Simulation summary

substitutional Al at a Si site of the coincidence interface joining Si-terminated NiSi2(111) to Ti-terminated TiN(111) (interfacial solute density of one atom per 0.88 nm², 7:12 surface cells in coincidence at 10.9°, TiN side strained by -2.8% and -2.8%) was studied in DFT-PBEsol (remark: not checked against measurements; an idealized interface, with no sites tried inside the TiN), where its impurity segregation energy at the most favourable site with respect to a substitutional lattice site in bulk NiSi2 (negative = exothermic) equals 0.18 eV.

P_Ni at the Σ3 (111)[1-10] STGB in fluorite-structured NiSi2 (solute concentration at the boundary of 1 atom/0.88 nm²) was studied in RPBE (remark: not checked against measurements; the solute relaxes over 1 Å off that site), where its impurity segregation energy at the most favourable site with respect to a substitutional lattice site in bulk NiSi2 (negative = exothermic) equals -1.60 eV.